Within DFT (r2SCAN), a random alloy of CuBS₀.₂₁₉Se₁.₇₈₁ (space group I4̄2d) is found to have a ΔE_mix of 4.5 meV atom⁻¹, an interaction parameter Ω of 0.093 eV per shared site, a calculated density of 5.56 g/cm³ and a relative excess volume V^E/V_Vegard of 0.0 %.